DFT results

DFT (r2SCAN) run on (010)-oriented In2Ga2AlP5 surface (Cm), 6.0 Å slab finished: ionization potential (IP) = 5.60 eV
DFT (LDA) run on Te3Se5 (Pm-3m) (remark: doubtful: it includes the strain energy of another functional's geometry) finished: formation energy per atom = 0.06 eV/atom
DFT-PBEsol run on Pb3SSeTe (P3m1) (remark: doubtful: it includes the strain energy of another functional's geometry) finished: formation energy per atom = -0.46 eV/atom
SCAN run on SnPt2S3Se3 (Cm) finished: hole effective mass (harmonic mean over directions) = 0.436 m₀